Calculations on CaMn₂AsN in #63 with DFT (r2SCAN) yield a shortest Mn–N distance of 1.87 angstrom, a shortest Mn–As distance of 2.52 angstrom and a shortest Ca–N distance of 2.64 angstrom.
Calculations on SrWO4 in P21/c with DFT (r2SCAN) yield a shortest W–O distance of 1.77 angstrom and a shortest Sr–O distance of 2.55 angstrom.
Calculations on KCaLaH₆ in #174 with DFT (r2SCAN) yield a shortest Ca–H distance of 2.30 angstrom, a shortest La–H distance of 2.39 angstrom and a shortest K–H distance of 2.56 angstrom.
With DFT (r2SCAN), we obtain for CoNi₂Cu in #166 a shortest Co–Ni distance of 2.46 angstrom and a Cu–Cu nearest-neighbor distance of 2.47 angstrom.
With r²SCAN+U+rVV10, we obtain for KBiCuCl₆ in #5 a shortest Cu–Cl distance of 2.30 angstrom, a shortest Bi–Cl distance of 2.62 angstrom and a shortest K–Cl distance of 3.09 angstrom.
Calculations on NaPbCl₃ in #63 with r²SCAN+rVV10 yield a shortest Na–Cl distance of 2.80 angstrom and a shortest Pb–Cl distance of 2.88 angstrom.
Calculations on KNaPuF₆ in #163 with r²SCAN+U yield a shortest Pu–F distance of 2.16 angstrom, a shortest Na–F distance of 2.30 angstrom and a shortest K–F distance of 2.67 angstrom.
Calculations on Zn₄Ta₂O₉ in #2 with DFT (r2SCAN) yield a shortest Ta–O distance of 1.89 angstrom and a shortest Zn–O distance of 1.90 angstrom.
Calculations on Tb₂MnGa₆ in #225 with DFT (r2SCAN) yield a shortest Mn–Ga distance of 2.47 angstrom and a shortest Tb–Ga distance of 3.10 angstrom.
Calculations on Ag₇In₄Ga in #12 with DFT (r2SCAN) yield a shortest Ag–Ga distance of 2.74 angstrom, a shortest Ag–In distance of 2.79 angstrom and an Ag–Ag nearest-neighbor distance of 2.87 angstrom.
Calculations on Tl₂UPuBr₈ in #10 with r²SCAN+U yield a shortest Pu–Br distance of 2.82 angstrom, a shortest U–Br distance of 2.87 angstrom and a shortest Tl–Br distance of 3.26 angstrom.
Calculations on RbCuPaTe₄ in #11 with r²SCAN+rVV10 yield a shortest Cu–Te distance of 2.52 angstrom, a shortest Pa–Te distance of 2.96 angstrom and a shortest Rb–Te distance of 3.57 angstrom.
Calculations on Sc₄PdGa₃ in #123 with DFT (r2SCAN) yield a shortest Sc–Pd distance of 2.85 angstrom and a shortest Sc–Ga distance of 2.89 angstrom.
With r²SCAN+U+rVV10, we obtain for TlNiFe₂Cl₈ in #8 a shortest Fe–Cl distance of 2.18 angstrom, a shortest Ni–Cl distance of 2.34 angstrom and a shortest Tl–Cl distance of 3.07 angstrom.
With r²SCAN+rVV10, we obtain for Tl₃PaU₃Te₈ in #166 a shortest Pa–Te distance of 3.11 angstrom, a shortest U–Te distance of 3.14 angstrom and a shortest Tl–Te distance of 3.42 angstrom.
With r²SCAN+rVV10, we obtain for TlIn₅S₆ in #11 a shortest In–S distance of 2.50 angstrom and a shortest Tl–S distance of 3.13 angstrom.